DFT results

the Au-Rh compound Au$_{3}$Rh [Pm$\bar{3}$m] was studied in HSE, where its bulk modulus equals 172 GPa.
Within GGA-PBEsol, the Zr-V-Ru compound ZrVRu$_{2}$ [P4/mmm] is found to have a bulk modulus of 225 GPa.